- RhAl (Pm-3m), Zn migration by the vacancy mechanism, on Al's site, paired with a vacancy of Al: PBEsol on r2SCAN geometries (remark: the same calculation in r2SCAN missed its lab check) E$_a$ for diffusion at constant c$_v$ 2.18 eV
- cubic AlIr (#221), vacancy-mediated migration of Mn, Al-site substitutional–vacancy pair, vacancy also on the Al site: r2SCAN (remark: this method missed its lab check; the ideal crystal is unstable in this method) E$_a$ for diffusion at constant c$_v$ 3.16 eV
- hexagonal NV (#187), vacancy-mediated migration of Mn, N-site substitutional–vacancy pair, vacancy also on the N site: RPBE on r2SCAN geometries (remark: the same calculation in r2SCAN missed its lab check; a lower path may be missing) E$_a$ for diffusion at constant c$_v$ 2.61 eV
- NbN (P-6m2), Ti migration by the vacancy mechanism, on Nb's site, paired with a vacancy of Nb: PBEsol on r2SCAN geometries (remark: the same calculation in r2SCAN missed its lab check) E$_a$ for diffusion at constant c$_v$ 2.88 eV
- TiSi2 (Cmcm), Co migration by the vacancy mechanism, on Si's site, paired with a vacancy of Si, axes a < c < b: r2SCAN (remark: this method missed its lab check) E$_a$ for diffusion at constant c$_v$ 1.19 eV
- NbC (Fm-3m), Zr migration by the vacancy mechanism, on Nb's site, paired with a vacancy of Nb: optB86b-vdW on r2SCAN geometries (remark: the same calculation in r2SCAN missed its lab check) E$_a$ for diffusion at constant c$_v$ 5.16 eV
- trigonal Al$_3$Ni$_2$ (#164), vacancy-mediated migration of Na, Al-site substitutional–vacancy pair, vacancy also on the Al site: PBEsol on r2SCAN geometries (remark: the same calculation in r2SCAN missed its lab check; an upper bound) E$_a$ for diffusion at constant c$_v$ 0.58 eV
- Mo3Si (Pm-3n), La migration by the vacancy mechanism, on Mo's site, paired with a vacancy of Mo: RPBE on r2SCAN geometries (remark: the same calculation in r2SCAN missed its lab check) E$_a$ for diffusion at constant c$_v$ 1.67 eV
- tetragonal CNTi$_2$ (#141), vacancy-mediated migration of Re, ordered compound, not a random alloy, X_Ti–V_Ti pair (X = migrating atom): optB86b-vdW on r2SCAN geometries (remark: the same calculation in r2SCAN missed its lab check) E$_a$ for diffusion at constant c$_v$ 3.97 eV
- TaSi2 (P6222), Ir migration by the vacancy mechanism, on Si's site, paired with a vacancy of Si: optB86b-vdW on r2SCAN geometries (remark: the same calculation in r2SCAN missed its lab check) E$_a$ for diffusion at constant c$_v$ 0.63 eV
- hexagonal B$_2$Ti (#191), vacancy-mediated migration of In, Ti-site substitutional–vacancy pair, vacancy also on the Ti site: r2SCAN (remark: this method missed its lab check; may not be converged with the cell's size) E$_a$ for diffusion at constant c$_v$ 5.47 eV
- orthorhombic IrSi (#62), vacancy-mediated migration of Pt, Ir-site species + V_Ir pair, cell setting with b < a < c: optB86b-vdW on r2SCAN geometries (remark: the same calculation in r2SCAN missed its lab check; an upper bound) E$_a$ for diffusion at constant c$_v$ 2.76 eV
- Ti5Si3 (P63/mcm), Hf migration by the vacancy mechanism, on Ti's site, paired with a vacancy of Ti: r2SCAN (remark: this method missed its lab check; a structure wasn't relaxed in its final electronic state) E$_a$ for diffusion at constant c$_v$ 2.91 eV
- tetragonal MoSi$_2$ (#139), vacancy-mediated migration of Pd, Si-site substitutional–vacancy pair, vacancy also on the Si site: RPBE on r2SCAN geometries (remark: the same calculation in r2SCAN missed its lab check; may not be converged with the cell's size; an upper bound) E$_a$ for diffusion at constant c$_v$ 0.78 eV
- cubic Al$_2$Pt (#225), vacancy-mediated migration of Sc, Al-site substitutional–vacancy pair, vacancy also on the Al site: RPBE on r2SCAN geometries (remark: the same calculation in r2SCAN missed its lab check) E$_a$ for diffusion at constant c$_v$ 0.71 eV
- hexagonal MoP (#187), vacancy-mediated migration of Bi, Mo-site substitutional–vacancy pair, vacancy also on the Mo site: r2SCAN (remark: this method missed its lab check; a structure wasn't relaxed in its final electronic state; a saddle isn't fully relaxed; an upper bound) E$_a$ for diffusion at constant c$_v$ 3.42 eV
- trigonal NTa$_2$ (#162), vacancy-mediated migration of Ga, Ta-site substitutional–vacancy pair, vacancy also on the Ta site: r2SCAN (remark: this method missed its lab check) E$_a$ for diffusion at constant c$_v$ 3.20 eV
- trigonal CW$_2$ (#162), vacancy-mediated migration of Na, W-site substitutional–vacancy pair, vacancy also on the W site: optB86b-vdW on r2SCAN geometries (remark: the same calculation in r2SCAN missed its lab check) E$_a$ for diffusion at constant c$_v$ 3.10 eV
- hexagonal C$_2$SiTi$_3$ (#194), vacancy-mediated migration of Sn, Si-site substitutional–vacancy pair, vacancy also on the Si site: r2SCAN (remark: this method missed its lab check) E$_a$ for diffusion at constant c$_v$ 0.80 eV
- cubic Ni$_3$Si (#221), vacancy-mediated migration of Ca, Ni-site substitutional–vacancy pair, vacancy also on the Ni site: RPBE on r2SCAN geometries (remark: the same calculation in r2SCAN missed its lab check) E$_a$ for diffusion at constant c$_v$ 0.56 eV
- cubic NZr (#225), vacancy-mediated migration of Os, N-site substitutional–vacancy pair, vacancy also on the N site: r2SCAN (remark: this method missed its lab check) E$_a$ for diffusion at constant c$_v$ 3.19 eV
- orthorhombic Si$_2$Zr (#63), vacancy-mediated migration of Mg, replacing Si, paired with a vacancy on the Si sublattice, axis lengths c < a < b: PBEsol on r2SCAN geometries (remark: the same calculation in r2SCAN missed its lab check) E$_a$ for diffusion at constant c$_v$ 1.20 eV
- Nb4N3 (I4/mmm), Cd migration by the vacancy mechanism, on Nb's site, paired with a vacancy of Nb: optB86b-vdW on r2SCAN geometries (remark: the same calculation in r2SCAN missed its lab check) E$_a$ for diffusion at constant c$_v$ 3.20 eV
- cubic HfN (#225), vacancy-mediated migration of Pd, N-site substitutional–vacancy pair, vacancy also on the N site: PBEsol on r2SCAN geometries (remark: the same calculation in r2SCAN missed its lab check) E$_a$ for diffusion at constant c$_v$ 3.35 eV